Computed values

With sX-LDA, we obtain for Ag2ZnGeSe3Te (space group Ama2) a theoretical band gap of 0.0 eV.
With r2SCAN+D4, we obtain for CsNaInBi (space group R3m) a formation energy of -0.3 eV per atom.
With HSE, we obtain for Ca3F2Sn (space group Cmcm, orthorhombic) a theoretical band gap of 1.5 eV.
Calculations on ordered In0.4Ga0.2Al0.4N (space group I-4m2, tetragonal) with r²SCAN yield a volume of 13 Å³ per atom.
With SevenNet-0 (machine-learned potential), we obtain for Al4As4BN (space group Imm2, orthorhombic) (remark: without LO-TO splitting) a highest zone-center phonon of 634 cm⁻¹.
Calculations on CuF6Sr (space group R-3m, rhombohedral) with GGA-PBEsol (remark: doubtful) yield a density of states within about 0.2 eV of the Fermi level of 0.332 states/eV per atom and a largest spin moment on one atom of 0.512 μB.
Calculations on PtPd2Tl (space group P4/mmm) with r²SCAN yield a theoretical band gap of 0.0 eV.
With evGW@r2SCAN, we obtain for ordered In0.4Ga0.6P0.8As0.2 (space group Cm, monoclinic) (under 6 GPa pressure) a theoretical smallest direct gap of 2.268 eV.
With r²SCAN, we obtain for BiLa3Se2 (space group P-3m1, trigonal) a volume of 31 Å³ per atom.
Calculations on Sn3Cd3STe5 (space group Cm) (on the lattice of Sn3Ge3STe5) with WC yield a theoretical band gap of 0.0 eV.
Calculations on GaMgZn (space group I4mm, tetragonal) with MS0 (remark: doubtful: it relaxed to a cell whose proportions differ from the given one's by over 8%) yield a density of states within about 0.2 eV of the Fermi level of 0.304 states/eV per atom and a mean Fermi velocity of 12.84 10⁵ m/s.
With rSCAN, we obtain for C2In4SeSn (space group P-6m2, hexagonal) a density of states within about 0.2 eV of the Fermi level of 0.193 states/eV per atom.
With r²SCAN, we obtain for Pb2ScNbO6 (space group C2/m) an onset of strong absorption (10 per μm) of 3.671 eV, a reflectance at 589 nm of 20.92 %, a refractive index at 589 nm of 2.686, an extinction coefficient at 589 nm of 0.000, a refractive index at 193 nm of 2.414 and an extinction coefficient at 193 nm of 1.724.
With SevenNet-l3i5 (machine-learned potential), we obtain for Sc2W2BC2 (space group P1) a volume of 14 Å³ per atom.
Calculations on SnTe2 (space group Pa-3) (+3% biaxial strain in the (111) plane, other dimensions held) with r²SCAN yield an energy relative to the unstrained cell of 12.75 meV/atom and a mean in-plane stress, positive in tension of 1.753 GPa.
Calculations on Mg2Rh2Sn (space group P-3m1, trigonal) with r2SCAN+SOC yield a theoretical band gap of 0.0 eV.